| formula | system | theory | remark | lowest segregation energy E_seg,min with respect to the most stable solute site in bulk Ir (negative if bound) [eV] |
|---|---|---|---|---|
| W at the Σ3 (112)[1-10] symmetric tilt grain boundary in fcc Ir | 1.38 solute atoms per nm² | RPBE | the same calculation in r2SCAN missed its lab check; the solute's site lies off the boundary plane | 0.09 |